Simulation summary

Within DFT-r2SCAN, orthorhombic Co₆Li₂CdSi₃ in Cmmm (same cell size and shape as Co₆Zn₂CdSi₃) is found to have a net magnetization of 0.18 μB per atom. Within HISS, rhombohedral Ti₂Nb₂CrN₅ in R3m is found to have a net magnetization of 0.20 μB per atom. Within DFT-PBEsol, cubic Ni₇Si in Fm3̄m is found to have a net magnetization of 0.32 μB per atom. Within DFT-PBEsol, orthorhombic Fe₄Co₂PtNi₃ in Amm2 (at 9 GPa) is found to have a net magnetization of 1.51 μB per atom. FeCo5 in Cmmm was studied in mBEEF, where its net magnetization equals 1.96 μB per atom. Within DFT-PBEsol, cubic MoCo in Pm3̄m (remark: not the ground state) is found to have a net magnetization of 0.93 μB per atom. Within vdW-DF2, tetragonal Ti₃Cr₂C₂N₃ in I4mm (at 12 GPa) is found to have a net magnetization of 0.43 μB per atom. tetragonal AgCo in P4/mmm was studied in DFT-PBEsol, where its net magnetization equals 0.86 μB per atom.